Computed values

La2Ir4InAs3 (P-4m2), neutral helium interstitial, 30-atom cell / optPBE-vdW / density of states within about 0.4 eV of the Fermi energy 0.502 states/eV per atom
NbTi2SnS8 (C2), Zr substituting for Ti (site 1 of 2), 1 in 8 / r²SCAN+D3(BJ) / density of states within about 0.4 eV of the Fermi energy 0.320 states/eV per atom
La2BiTe (I4_1/amd), neutral lanthanum interstitial, 32-atom cell / r2SCAN meta-GGA / density of states within about 0.4 eV of the Fermi energy 0.583 states/eV per atom
HfPd4In3 (I4/mmm), neutral Pd-on-Hf antisite, 32-atom cell / vdW-DF-cx / density of states within about 0.4 eV of the Fermi energy 0.367 states/eV per atom